According to r2SCAN+rVV10, a gain peak (mostly the Si-H stretch of SiH bonded to three Si) in the infrared difference spectrum (after less before, reacting groups only, field normal to the surface, 20 cm-1 line width) of the step Si-H* + MoCl5 → Si-MoCl4* + HCl on Si(100)-(2×1), with one H on each dimer atom (1.2 nm² cell) (remark: not checked against measurements; this method's intensities are noisy on Si and Ge, and weak ones by twofold or more; the product may have lower forms) has an integrated absorption intensity A gained per cell, as for one IR line of equal height of 14 km/mol. According to r2SCAN+rVV10, Pt_3 cluster on the clean m-HfO<sub>2</sub>(-111) surface (most favorable stacked or standing-up configuration) has a shortest Pt-Pt bond length in the cluster of 2.42 angstrom, a d<sub>min</sub>(O_surf) of 2.10 angstrom, an overall charge state of the cluster from Bader charge analysis of -0.20 e, a net Hirshfeld spin moment of the cluster of 0.0 μ_B and an energy to detach the cluster from the support with its shape held frozen (positive if bound) of 5.28 eV.